Computed values

DFT (PBEsol) gives CaCoNiSn2 in No. 119 a DOS within ~0.2 eV of EF of 0.680 states/eV per atom, a spin polarization P close to the Fermi level of -8.78 %, a maximum site-projected spin moment of 0.781 μ_B, an E_MCA/V (easy axis positive) of 0.253 MJ/m³, a mL (most magnetic element) of 0.083 μ_B and a G_Hill of 21.07 GPa.

HISS predicts that Hf6CSb in R-3 has a DOS within ~0.2 eV of EF of 0.283 states/eV per atom.

DFT (PBEsol) predicts that Sc2CS in No. 166 has a DOS within ~0.2 eV of EF of 0.078 states/eV per atom.

r2SCAN+rVV10 predicts that HfTe2 in No. 186 (biaxial ε∥ = -1.6%, (0001) plane) has a DOS within ~0.2 eV of EF of 0.237 states/eV per atom.